crystal; space group; case; theory; remark; result
monoclinic AgCu2Al; Pm; -; rSCAN; -; density of states within about 0.4 eV of the Fermi energy 0.268 states/eV per atom
CuCr2O4; I41/amd; Ni substituting for Cu, 1 in 4; optPBE-vdW; doubtful: the cells may differ in a second way, such as a distortion that only some of them made, so their differences needn't come from the stated change; "density of states within about 0.4 eV of the Fermi energy 0.511 states/eV per atom; spin polarization near the Fermi level 98.62 %"